strontium metaborate (Pbcn), conduction electrons
functional: r²SCAN + spin-orbit coupling
Seebeck coefficient S at T = 300 K and doping concentration 1e+18 cm⁻³: -412 μV K⁻¹
Seebeck coefficient S at T = 300 K and doping concentration 1e+19 cm⁻³: -221 μV K⁻¹
Seebeck coefficient S at T = 300 K and doping concentration 1e+20 cm⁻³: -76 μV K⁻¹

orthorhombic SiAs2 (Pbam), electrons
functional: HSE06 + spin-orbit coupling
Seebeck coefficient S at T = 300 K and doping concentration 1e+18 cm⁻³: -454 μV K⁻¹
Seebeck coefficient S at T = 300 K and doping concentration 1e+19 cm⁻³: -262 μV K⁻¹
Seebeck coefficient S at T = 300 K and doping concentration 1e+20 cm⁻³: -118 μV K⁻¹
Seebeck coefficient S at T = 300 K and doping concentration 1e+21 cm⁻³: -59 μV K⁻¹

InGeSe3 (P-31m), conduction electrons
functional: r²SCAN + spin-orbit coupling
Seebeck coefficient S at T = 300 K and doping concentration 1e+18 cm⁻³: -248 μV K⁻¹
Seebeck coefficient S at T = 300 K and doping concentration 1e+19 cm⁻³: -90 μV K⁻¹
Seebeck coefficient S at T = 300 K and doping concentration 1e+20 cm⁻³: -24 μV K⁻¹

Gd2S3-type Y2O3 (Pnma), holes
functional: r²SCAN + spin-orbit coupling
Seebeck coefficient S at T = 300 K and doping concentration 1e+18 cm⁻³: 746 μV K⁻¹
Seebeck coefficient S at T = 300 K and doping concentration 1e+19 cm⁻³: 548 μV K⁻¹
Seebeck coefficient S at T = 300 K and doping concentration 1e+20 cm⁻³: 353 μV K⁻¹
Seebeck coefficient S at T = 300 K and doping concentration 1e+21 cm⁻³: 171 μV K⁻¹

AgIn5S8 (F-43m), electrons
functional: r²SCAN + spin-orbit coupling
remark: The undoped crystal's own electrons and holes change the coefficient by 10 μV/K or more up to 10¹⁸ per cm³ at 600 K and up to 10¹⁹ at 900 K, and the second set's often at heavier doping and lower temperature too. Those values hang on the gap, and on giving electrons and holes the same relaxation time. r2SCAN usually makes a gap too narrow. HSE06 gives these bands a gap of 0.95 eV
Seebeck coefficient S at T = 300 K and doping concentration 1e+18 cm⁻³: -232 μV K⁻¹
Seebeck coefficient S at T = 300 K and doping concentration 1e+19 cm⁻³: -82 μV K⁻¹
Seebeck coefficient S at T = 300 K and doping concentration 1e+20 cm⁻³: -23 μV K⁻¹

γ-magnesium orthogermanate, free holes
functional: r²SCAN + spin-orbit coupling
Seebeck coefficient S at T = 300 K and doping concentration 1e+18 cm⁻³: 759 μV K⁻¹
Seebeck coefficient S at T = 300 K and doping concentration 1e+19 cm⁻³: 560 μV K⁻¹
Seebeck coefficient S at T = 300 K and doping concentration 1e+20 cm⁻³: 364 μV K⁻¹
Seebeck coefficient S at T = 300 K and doping concentration 1e+21 cm⁻³: 176 μV K⁻¹

half-Heusler titanium cobalt antimonide, conduction electrons
functional: HSE06 + spin-orbit coupling
Seebeck coefficient S at T = 300 K and doping concentration 1e+18 cm⁻³: -643 μV K⁻¹
Seebeck coefficient S at T = 300 K and doping concentration 1e+19 cm⁻³: -445 μV K⁻¹
Seebeck coefficient S at T = 300 K and doping concentration 1e+20 cm⁻³: -250 μV K⁻¹
Seebeck coefficient S at T = 300 K and doping concentration 1e+21 cm⁻³: -89 μV K⁻¹

WMo2Te6 (P3m1), free holes
functional: r²SCAN + spin-orbit coupling
remark: The undoped crystal's own electrons and holes change the coefficient by 10 μV/K or more up to 10¹⁸ per cm³ at 600 K and up to 10¹⁹ at 900 K, and the second set's often at heavier doping and lower temperature too. Those values hang on the gap, and on giving electrons and holes the same relaxation time. r2SCAN usually makes a gap too narrow. HSE06 gives these bands a gap of 0.87 eV
Seebeck coefficient S at T = 300 K and doping concentration 1e+18 cm⁻³: 404 μV K⁻¹
Seebeck coefficient S at T = 300 K and doping concentration 1e+19 cm⁻³: 207 μV K⁻¹
Seebeck coefficient S at T = 300 K and doping concentration 1e+20 cm⁻³: 45 μV K⁻¹
Seebeck coefficient S at T = 300 K and doping concentration 1e+21 cm⁻³: 49 μV K⁻¹

CdBeS2 (I-42d), electrons
functional: HSE06 + spin-orbit coupling
Seebeck coefficient S at T = 300 K and doping concentration 1e+18 cm⁻³: -330 μV K⁻¹
Seebeck coefficient S at T = 300 K and doping concentration 1e+19 cm⁻³: -149 μV K⁻¹
Seebeck coefficient S at T = 300 K and doping concentration 1e+20 cm⁻³: -42 μV K⁻¹

ordered Hg0.5Zn0.5Te (Pmn21), free holes
functional: r²SCAN + spin-orbit coupling
remark: The undoped crystal's own electrons and holes change the coefficient by 10 μV/K or more up to 10¹⁸ per cm³ at 600 K and up to 10¹⁹ at 900 K, and the second set's often at heavier doping and lower temperature too. Those values, of which some even have their sign reversed, hang on the gap, and on giving electrons and holes the same relaxation time. r2SCAN usually makes a gap too narrow. HSE06 gives these bands a gap of 0.69 eV
Seebeck coefficient S at T = 300 K and doping concentration 1e+18 cm⁻³: 390 μV K⁻¹
Seebeck coefficient S at T = 300 K and doping concentration 1e+19 cm⁻³: 217 μV K⁻¹
Seebeck coefficient S at T = 300 K and doping concentration 1e+20 cm⁻³: 96 μV K⁻¹
Seebeck coefficient S at T = 300 K and doping concentration 1e+21 cm⁻³: 22 μV K⁻¹

Zr3GeO8 (I-42m), holes
functional: HSE06 + spin-orbit coupling
Seebeck coefficient S at T = 300 K and doping concentration 1e+18 cm⁻³: 681 μV K⁻¹
Seebeck coefficient S at T = 300 K and doping concentration 1e+19 cm⁻³: 483 μV K⁻¹
Seebeck coefficient S at T = 300 K and doping concentration 1e+20 cm⁻³: 293 μV K⁻¹
Seebeck coefficient S at T = 300 K and doping concentration 1e+21 cm⁻³: 148 μV K⁻¹

CaAgP3O9 (P-1), free holes
functional: HSE06 + spin-orbit coupling
remark: The holes are so heavy that they may hop rather than move in bands, which the calculation assumes
Seebeck coefficient S at T = 300 K and doping concentration 1e+18 cm⁻³: 705 μV K⁻¹
Seebeck coefficient S at T = 300 K and doping concentration 1e+19 cm⁻³: 507 μV K⁻¹
Seebeck coefficient S at T = 300 K and doping concentration 1e+20 cm⁻³: 309 μV K⁻¹
Seebeck coefficient S at T = 300 K and doping concentration 1e+21 cm⁻³: 114 μV K⁻¹

silver orthothiophosphate (P-43n), free holes
functional: r²SCAN + spin-orbit coupling
remark: The undoped crystal's own electrons and holes change the coefficient by 10 μV/K or more up to 10¹⁸ per cm³ at 900 K, and the second set's often at heavier doping and lower temperature too. Those values hang on the gap, and on giving electrons and holes the same relaxation time. r2SCAN usually makes a gap too narrow. HSE06 gives these bands a gap of 1.86 eV
Seebeck coefficient S at T = 300 K and doping concentration 1e+18 cm⁻³: 628 μV K⁻¹
Seebeck coefficient S at T = 300 K and doping concentration 1e+19 cm⁻³: 430 μV K⁻¹
Seebeck coefficient S at T = 300 K and doping concentration 1e+20 cm⁻³: 238 μV K⁻¹
Seebeck coefficient S at T = 300 K and doping concentration 1e+21 cm⁻³: 85 μV K⁻¹

Sr4CaO5 (I4/m), electrons
functional: r²SCAN + spin-orbit coupling
Seebeck coefficient S at T = 300 K and doping concentration 1e+18 cm⁻³: -521 μV K⁻¹
Seebeck coefficient S at T = 300 K and doping concentration 1e+19 cm⁻³: -325 μV K⁻¹
Seebeck coefficient S at T = 300 K and doping concentration 1e+20 cm⁻³: -144 μV K⁻¹
Seebeck coefficient S at T = 300 K and doping concentration 1e+21 cm⁻³: -36 μV K⁻¹

NaGaCr2O8 (C2/m), conduction electrons
functional: HSE06 + spin-orbit coupling
Seebeck coefficient S at T = 300 K and doping concentration 1e+18 cm⁻³: -677 μV K⁻¹
Seebeck coefficient S at T = 300 K and doping concentration 1e+19 cm⁻³: -479 μV K⁻¹
Seebeck coefficient S at T = 300 K and doping concentration 1e+20 cm⁻³: -284 μV K⁻¹
Seebeck coefficient S at T = 300 K and doping concentration 1e+21 cm⁻³: -114 μV K⁻¹

BaY2Si3O10 (P21/m), conduction electrons
functional: HSE06 + spin-orbit coupling
Seebeck coefficient S at T = 300 K and doping concentration 1e+18 cm⁻³: -393 μV K⁻¹
Seebeck coefficient S at T = 300 K and doping concentration 1e+19 cm⁻³: -203 μV K⁻¹
Seebeck coefficient S at T = 300 K and doping concentration 1e+20 cm⁻³: -67 μV K⁻¹